Formula & Space group & Case & Method & Remark & Result \\
\hline
cubic Fe11Si5 & Pm-3m, no. 221 & Fe-site Sn (next to 8 Fe), 9.09% Sn & optB88-vdW & - & DOS within ~0.4 eV of E_F 0.624 states/eV per atom; spin polarisation near the Fermi level 37.40 %; net spin magnetisation per cell 8.23 μB; maximum spin magnetic moment on a single atom 2.586 μB \\
AgAu11Zn6Ga12 & P31m & - & HSE12 & - & DOS within ~0.4 eV of E_F 0.298 states/eV per atom \\
monoclinic Ni6AlTe2 & Cm, no. 8 & - & r2SCAN meta-GGA & - & DOS within ~0.4 eV of E_F 0.717 states/eV per atom \\
tetragonal PdAu12Ag3 & P4/mmm, no. 123 & - & SCAN & - & DOS within ~0.4 eV of E_F 0.306 states/eV per atom \\
tetragonal Ba5SrMg4 & P4/mmm, no. 123 & Mg-site Sn (site 1 of 2), 1 in 16 & r2SCAN meta-GGA & - & DOS within ~0.4 eV of E_F 0.992 states/eV per atom \\
orthorhombic ScPd4Au & Cmmm, no. 65 & - & PET-OMAD-S (machine-learned potential) & - & bulk modulus B_0 162 GPa \\
(100) tetragonal URu2Si2 surface & I4/mmm, no. 139 & 4.1 Å film & DFT (PBEsol) & not the ground state & DOS within ~0.2 eV of E_F 1.687 states/eV per atom; spin polarisation near the Fermi level 52.83 %; maximum spin magnetic moment on a single atom 1.698 μB \\
(001) orthorhombic Ra2PdO3 surface & Immm, no. 71 & 13.5 Å film & HSE06 hybrid DFT & - & computed direct gap E_g,dir 2.019 eV \\
Mg2Rh2Si & P4/mbm & - & r2SCAN meta-GGA & - & DOS within ~0.4 eV of E_F 0.378 states/eV per atom \\
tetragonal Rb2ScAlF4Cl4 & I4/mmm, no. 139 & - & DFT (PBEsol) & - & bulk modulus B_0 50 GPa \\
tetragonal Na2CdSiS4 & I-42m, no. 121 & - & AM05 & - & computed band gap 2.49 eV \\
CuAl2O4 & I41/amd & Zn substituting for Cu, 1 in 4 & rev-vdW-DF2 & - & DOS within ~0.4 eV of E_F 0.388 states/eV per atom; spin polarisation near the Fermi level -71.18 %; net spin magnetisation per cell 3 μB; maximum spin magnetic moment on a single atom 0.630 μB \\
TiCu2 & Cmcm & (010) surface, 6.8 Å film & HSEsol & - & DOS within ~0.4 eV of E_F 0.450 states/eV per atom \\
ZrPd5In4 & P4/mmm & - & r2SCAN meta-GGA & - & volume per atom 17.8 A^3/atom \\
orthorhombic TiMo5PtAl & Pmm2, no. 25 & - & r²SCAN+SOC & - & enthalpy of formation -0.26 eV per atom \\
AgIn2AsTe2 & I-4m2 & - & DFT (PBEsol) & doubtful: it relaxed to a cell whose proportions differ from the given one's by over 8% & C44 22.50 GPa; polycrystalline Poisson's ratio ν (Hill average) 0.342; polycrystalline P-wave velocity 3.459 km/s; polycrystalline shear wave velocity 1.694 km/s; elastic Debye temperature θ_D 179.6 K \\